First-principles data

At the rev-vdW-DF2 level, an ordered monolayer of C6H6O (R-OH → RO* + ½ H2, R = phenyl) on clean Cu(100) (remark: this kind of calculation missed its lab check) shows a packing density with the lowest energy per molecule (out of 3.94, 4.51 and 5.26) of 3.94 molecules/nm². According to PBEsol ΔSCF on r2SCAN+rVV10 geometries, a C atom (bonded to 2 H, C and Al; one of 2 alike) of intact adsorbed AlEt3 on bare (001) surface of monoclinic HfO$_{2}$ (coverage 0.95 per nm²) (remark: its lab check passed, but had no case like this; the surface is metastable, as it has a lower form; at best metastable, as a reacted form is lower) has a core-level C 1s binding energy (from the vacuum level of the adsorbate-free surface, calibrated to one measured line) of 288.83 eV. At the HISS level, an Au–O defect pair (Au$_{Si}$–O$_{i}$) in Si-I (net spin 1 μB at charge 0 and 0 μB at charge -1) (remark: such values missed their lab check) shows a vertical emission energy if radiative (electron capture at charge 0) of 0.41 eV, a vertical photoionization energy (electron release from charge -1) of 0.70 eV, a vertical emission energy if radiative (hole capture at charge -1) of 0.72 eV and a vertical photoionization energy (hole release from charge 0) of 1.01 eV. At the HSE06 ΔSCF on r2SCAN+rVV10 geometries level, a surface O atom (bonded to 2 Zr, and to C of the adsorbate; 0.1 Å above the adsorbate-free surface's top heavy atom) beside intact adsorbed CO2 on bare ($\bar{1}$11) surface of monoclinic ZrO$_{2}$ (coverage 0.75 per nm²) (remark: its lab check passed, but had no case like this) shows a core-level O 1s binding energy (from the vacuum level of the adsorbate-free surface, calibrated to one measured line) of 536.87 eV and a core-level O 1s binding-energy shift (relative to the substrate's own line) of 1.69 eV. At the ωB97M-V/SMD//B3LYP-D4 level, the aqueous cleavage of the Si-O bond of SiF3-OSiH3 (a cluster model of SiO2) by H3PO4 (1 further explicit water, etchant at 1 mol/L, associative path) (remark: this method missed its lab check) shows a Gibbs energy of the fourth intermediate relative to the separated reactants (adduct, 25 °C) of 42.2 kJ/mol, a Gibbs energy of the fifth transition state relative to the separated reactants (Si-O breaks, 25 °C) of 54.4 kJ/mol and a Gibbs energy of the product complex relative to the separated reactants (25 °C) of 39.2 kJ/mol. At the PBEsol level, cation–anion codoped Pca2₁ Hf$_{0.5}$Zr$_{0.5}$O$_{2}$ (Y on 6.25% of cation sites, H on 3.12% of anion sites) (stress-free, one quasi-random Hf15Zr15Y2O62H2 cell) (remark: not checked against measurements) shows a Hill bulk modulus of 208 GPa and a Hill shear modulus of 103 GPa. At the optB88-vdW//rev-vdW-DF2 level, MoO$_{2}$F$_{2}$* dissociation to MoOF$_{2}$* + O* on NH/Mo(110) with 10.7 NH species/nm² (1.12 nm² cell) (remark: the same calculation in rev-vdW-DF2 missed its lab check on clean surfaces' barriers; the barrier may be too high, as the path starts above the reactants' lowest state; the saddle has no imaginary mode on a rigid slab; the layer rearranges into a higher form than its reference, and a lower one may exist; the clean surface was searched harder than the layer; the saddle is mainly another motion than the bond's breaking) shows an energy of the transition state less that on the clean surface, both relative to the gas of 1.89 eV. According to ωB97M(2) with measured sublimation enthalpies, the conversion of gaseous WO$_{2}$Cl$_{2}$ + H$_{2}$ into solid W and gaseous O$_{2}$ + 2 HCl (remark: the same calculation in ωB97M-V missed its lab check) has a reaction enthalpy at 298 K of 5.70 eV. According to HSE06, N-on-O substitutional defect near the amorphous Al$_{2}$O$_{3}$/amorphous InGaZnO$_{4}$ heterointerface (5.2 Å into the amorphous Al2O3 from interface 2, at a site bonded to 3 Al, Fermi level at the VBM of amorphous InGaZnO4, against N2 molecules and O2 molecules) (remark: one site in one model; not checked against measurements) has a formation energy (charge 0) of 5.72 eV and a formation energy (charge -1) of 8.31 eV. At the r²SCAN level, He bound to the C vacancy in WC (P$\bar{6}$m2) (He next to 4 W and 1 C) shows a Bader charge of He of -0.12 e and a Bader volume of He of 3.6 Å³. At the CCSD(T)//ωB97X-D3(BJ) level, the gas-phase dissociative electron attachment e⁻ + MgCl(OtBu) → MgCl + OtBu⁻ (remark: not checked against measurements) shows a thermochemical threshold energy at 0 K of 2.41 eV. According to HSE06, a vacancy–H defect pair (V$_{Ge}$–H$_{i}$) in zinc-blende SiGe (F$\bar{4}$3m) (an ordered alloy, net spin 1 μB at charge 0 and 0 μB at charge -1) (remark: the same atoms are lower as another defect; the spin is unsure; such values missed their lab check) has an effective phonon energy (charge 0, along the 0/-1 configuration coordinate) of 13 meV, a relaxation energy (charge -1, from the geometry of charge 0) of 0.35 eV, a Huang Rhys factor (charge -1, from the geometry of charge 0) of 23, an effective phonon energy (charge -1, along the 0/-1 configuration coordinate) of 15 meV and an emission width at 0 K (electron capture at charge 0) of 0.07 eV. According to r2SCAN ΔSCF, a Zn atom (neighbours O at 1.94, 1.98 and 1.99 Å; H at 1.67 Å; nearest metal Zn at 2.98 Å; 1.67 Å from the defect) at an O vacancy holding one H (charge -1; as H on metal; the missing O was bonded to 3 In and 1 Zn; nearest metals In at 2.2 Å, In at 2.2 Å, Zn at 2.3 Å, In at 2.3 Å and In at 3.1 Å) in amorphous In-Zn oxide (In:Zn = 1:2) (remark: not checked against measurements; a learned potential made the glass; it may ionize in a larger cell; metals trap two of the electrons, and in HSE06 such forms are almost never as stable as charge +1; without the cell's charged background, about 0.2 eV higher per unit of positive charge) has a core-level Zn 2p binding-energy shift (relative to its element's mean in the defect-free film) of 0.00 eV. At the r2SCAN with HSE06 band edges level, Co substituting for Al in YAG (Al$_{5}$Y$_{3}$O$_{12}$) (Ia$\bar{3}$d) (on the 16a site with 6 O neighbours at a mean 1.92 Å, with the pure elements as reservoirs) (remark: not checked against measurements) shows a formation energy with Fermi level in mid gap of 5.46 eV and a most stable charge with Fermi level in mid gap of 0.00 e. According to PBEsol on HSE06 geometries, a vacancy–H defect pair (V$_{N}$–H$_{i}$) in BN (F$\bar{4}$3m) (charge +1, spin 1/2, about C3v symmetry, nucleus: B with 4 N at 1.55 to 1.59 Å, 4.3 Å from the atom with the most spin, mean of 3 alike) has an isotropic ¹¹B hyperfine coupling a of 6.50 MHz, an axial ¹¹B hyperfine coupling b (A∥ = a + 2b) of 0.90 MHz, a quadrupole coupling eQVzz/h of ¹¹B of 0.47 MHz and a net spin on the atom (in its Voronoi cell) of 0.009 electrons. According to r2SCAN with semicore states, the 48 Ga atoms in amorphous In-Ga oxide (In:Ga = 1:2) (defect-free, quenched sample 4) (remark: such values missed their lab check; a learned potential made the glass) has a mean size of the quadrupole coupling C_Q of ⁷¹Ga (over all) of 18.2 MHz, a mean size of the quadrupole coupling C_Q of ⁷¹Ga (over the 26 bonded to 4 O) of 20.1 MHz, a mean size of the quadrupole coupling C_Q of ⁷¹Ga (over the 19 bonded to 5 O) of 16.8 MHz and a mean size of the quadrupole coupling C_Q of ⁷¹Ga (over the 3 bonded to 6 O) of 10.1 MHz. According to r²SCAN, a Ga atom (bonded to 4 O; 3.05 Å from the defect) at an O vacancy with two H 2.7 and 4.2 Å away (charge +2; as one H on metal and a hydroxyl; the missing O was bonded to 3 Ga; the metals nearest to the vacant site are Ga at 2.0 Å, Ga at 2.1 Å, Ga at 2.4 Å, Ga at 2.8 Å and Ga at 3.4 Å) in amorphous Ga-Zn oxide (Ga:Zn = 5:1) (remark: such values missed their lab check; a learned potential made the glass; the sign means little, as η is near 1) has a quadrupole coupling C_Q of ⁷¹Ga of -22.1 MHz and a field-gradient asymmetry η of 0.95. At the DD-r2SCAN level, Ge substituting for B in c-BAs (in its lowest form at each charge) (remark: not checked against measurements) shows a relaxation volume (charge +1, Fermi level at the valence band top) of 16.2 Å³, a relaxation volume (charge +1, Fermi level at the conduction band bottom) of 15.1 Å³, a slope of the formation energy with tensile biaxial strain in the (001) plane (charge +1, Fermi level at the valence band top) of -225 meV/% and a slope of the formation energy with tensile strain under uniaxial stress along [110] (charge +1, Fermi level at the valence band top) of -111 meV/%. At the r2SCAN+rVV10 level, a wurtzite-phase Al$_{0.86}$B$_{0.14}$N(0001) film with top and bottom MoSi$_{2}$(110) electrodes shorted together (8 cation planes thick, ordered alloy with zigzag chains of the rarer cation, tetragonal MoSi2 strained to fit the film, abrupt single-domain model, planes counted from the interface that the polarization points away from) (remark: not checked against measurements; an electrode reconstructed) shows an out-of-plane polar cation-anion offset in cation plane 7 of 0.55 Å and an out-of-plane polar cation-anion offset in cation plane 8 of 0.57 Å. According to binary-encounter-Bethe (BEB) theory on Hartree-Fock orbitals with an ωB97M-V threshold, gaseous SnCl2I (name: dichloroiodotin) (remark: this method missed its lab check) has a peak total electron-impact ionization cross section of 14.6 Å². According to HSE06+D3(BJ), an O vacancy with 2 N in place of 2 O beside it near the interface of amorphous HfO2 on monolayer WSe2 (2.0 Å into the amorphous HfO2 from interface 1) (remark: one site in one model; the defect moves or rebonds away from this site) has a net spin moment (charge state +1) of 1 μB and a largest Hirshfeld spin of one atom, on N (charge state +1) of 0.60 μB. According to HSE06, Ge on Si's site next to interstitial H in β-Si3N4 (P63/m) (net spin 1 μB at charge -2 and 0 μB at charge -3, in a metastable form at charge -3) (remark: it has rearranged away from the named sites; one charge is never the lowest (negative U); the pair isn't bound at some charges; such energies were too low in their lab check) has a vertical photoionization energy (electron release from charge -3) of 1.13 eV and a vertical emission energy if radiative (hole capture at charge -3) of 4.64 eV. According to detailed balance with unit sticking on r2SCAN+rVV10//rev-vdW-DF2, HCN adsorbate on Al/Cu-terminated η2-CuAl(001) slab (axes b < c < a) (remark: the same calculation in rev-vdW-DF2 missed its lab check on binding energies) has a log10 of the desorption rate constant in s⁻¹ (200 °C) of 2.6, a log10 of the desorption rate constant in s⁻¹ (300 °C) of 5.0 and a log10 of the desorption rate constant in s⁻¹ (400 °C) of 6.7. According to PBEsol + non-self-consistent spin-orbit coupling on rescaled r2SCAN geometries, a freestanding 2.97-nm-thick (110)-oriented thin film of AlOs (Pm$\bar{3}$m) (14 atomic layers) has a density of states at the Fermi level of 0.680 states/(eV atom).